Compound & Space group & System & Functional & Remark & p-projected spin magnetization within the atom's PAW sphere [electrons] \\
\hline
β-Ga2O3 & - & Li-S pair (Li_Ga–S_O), charge -1, spin 1/2, on the Ga site with 4 O at a mean 1.84 Å and the O site with 3 Ga at a mean 1.91 Å, about Cs symmetry, nucleus: O with 4 Ga at 1.87 to 2.09 Å, 3.03 Å from the atom with the most spin, mean of 2 alike & hybrid DFT (HSE06) & this charge is never the stable one & 0.018 \\
monoclinic HfO2 & P21/c & Si-W pair (Si_Hf–W_Hf), charge -1, spin 1/2, about C1 symmetry, nucleus: O with 1 Si at 1.68 Å and 2 Hf at 2.10 to 2.18 Å, 3.75 Å from the atom with the most spin & hybrid DFT (HSE06) & may be spin-contaminated & -0.038 \\
wurtzite AlN & P63mc & Ge on Al's site next to a vacancy of N, charge -1, spin 1/2, about Cs symmetry, nucleus: N with 4 Al at 1.86 to 1.92 Å, 3.57 Å from the atom with the most spin, mean of 2 alike & hybrid DFT (HSE06) & this charge is never the stable one & 0.035 \\
monoclinic ZrO2 & P21/c & Bi on Zr's site, charge 0, spin 1/2, about C1 symmetry, nucleus: O with 3 Zr at 2.16 to 2.27 Å and 1 Bi at 2.28 Å, 2.28 Å from the atom with the most spin & hybrid DFT (HSE06) & this charge is never the stable one & 0.082 \\
tetragonal O3SrTi & I4/mcm & Cr replacing Ti, charge 0, spin 1, about C1 symmetry, nucleus: O with 1 Ti at 1.89 Å, 1 Cr at 2.01 Å and 2 Sr at 2.65 to 2.67 Å, 2.01 Å from the atom with the most spin & hybrid DFT (HSE06) & some of the distortion may be the host's own & -0.008 \\
hexagonal BN & - & Si-vacancy pair (Si_B–v_N), at the measured lattice, charge -1, spin 1/2, about C2 symmetry, nucleus: N with 2 B at 1.42 to 1.43 Å and 1 Si at 1.86 Å, 1.86 Å from the atom with the most spin, mean of 2 alike & hybrid DFT (HSE06) & - & 0.009 \\